Simulation summary

At the r2SCAN meta-GGA level, Yb2PdPtSb2 (Pmn21, orthorhombic) (2 + 2 superlattice) shows an average distance from Pd to its 8 nearest neighbors of 2.846 Å.